Calculated properties

Compound	Space group	Case	Functional	Remark	Result
Na2Cu2Si4O11 (001)	P-1	terminated by O over Cu	DFT-r2SCAN	-	moment within spheres of topmost atoms (Cu) 0.62 μB
BaMgMnF7 (10-3)	P21/c	terminated by a half-occupied layer of BaMgMnF7 over BaMgMnF7 and BaMgMnF7	r²SCAN+U	-	moment within spheres of topmost atoms (Mn) 3.18 μB
Tm3Fe4Ge4 (011)	Immm	terminated by Tm over Fe	DFT-r2SCAN	4f moments left out	moment within spheres of topmost atoms (Fe) 2.83 μB
CaCu5-type LaCo5 (10-11)	P6/mmm	terminated by a half-occupied layer of Co over Co and LaCo2	DFT-r2SCAN	-	moment within spheres of topmost atoms (Co) 2.01 μB